Simulation summary

Q: What does r2SCAN give for N interstitial at the (10-11) coherent twin boundary in hexagonal ruthenium metal in P63/mmc, no. 194 (remark: not checked against measurements)?
A: The ΔE_seg, most favourable site in the fault, negative values favouring segregation is -0.642 eV.

Task: estimate the PBEsol on r2SCAN geometries result for bismuth at a substitutional silicon site at the extrinsic stacking fault on the (111) plane in cubic silicon carbide in F-43m, no. 216 (charge state +1) (remark: not checked against measurements).
Answer: dopant segregation energy at the site closest to the fault plane, taken from the side of the polar fault with the lower dopant energy, negative values meaning segregation is favored 0.210 eV and dopant segregation energy at the most favorable site near the fault, taken from the side of the polar fault with the lower dopant energy, negative values meaning segregation is favored 0.063 eV

Q: What does PBEsol on r2SCAN geometries give for Be substituting for Cu at an intrinsic stacking fault (ISF) on (111) in cubic copper in Fm-3m, no. 225 (remark: not checked against measurements)?
A: The ΔE_seg (site adjacent to the fault plane, nearest position, negative = segregation favored) is -0.034 eV.